Simulation summary

gaseous C6F5⁺, singlet, cation of: pentafluorophenyl radical | ωB97X-D3(BJ) (remark: a ground state's spin is unsure) | least positive carbon partial atomic charge (Hirshfeld): 0.05 e | most positive carbon Hirshfeld atomic charge: 0.17 e | least positive fluorine partial atomic charge (Hirshfeld): 0.01 e | most positive fluorine Hirshfeld atomic charge: 0.05 e